DFT results

HSE06 gives Co2HfGa [P4/mmm, No. 123] an average DOS within approximately ±0.4 eV of the Fermi level of 0.347 states/eV per atom and an ω_max(Γ) of the simulation cell of 245.6 cm-1.
rSCAN gives Ba2RuTlO6 [Fm-3m] (on the lattice of Ba2RuAlO6) a magnetic moment per atom of 0.3 μ_B/atom.
optB86b-vdW predicts that SrMgAu2Sn [I-4m2, No. 119] has an average DOS within approximately ±0.2 eV of the Fermi level of 0.546 states/eV per atom.
r2SCAN predicts that CoNi3Ga4Ge4 [I-42m, No. 121] has an E_form of -0.2 eV/atom.
BEEF-vdW predicts that Sc4AuIn3 [P4/mmm, No. 123] has an average DOS within approximately ±0.2 eV of the Fermi level of 0.986 states/eV per atom.
r2SCAN predicts that Au2Al2S3Se [C2, No. 5] has a static k value of 10.
PBEsol+DMFT predicts that Ca2RhAgN [P4/mmm, No. 123] has a calculated energy gap of 0.0 eV.
PBEsol predicts that Ca3BAsO3 [P6_3/mmc, No. 194] has a directionally averaged long-wavelength refractive index of 2.305 and a Δn (ne − no) of -0.144.